First-principles data

| Formula | Symmetry | System | Method | Electron affinity [eV] |
|---|---|---|---|---|
| bridgmanite (MgSiO3) | Pnma | (100) surface, t_film = 4.9 Å | PBEsol | 2.7 |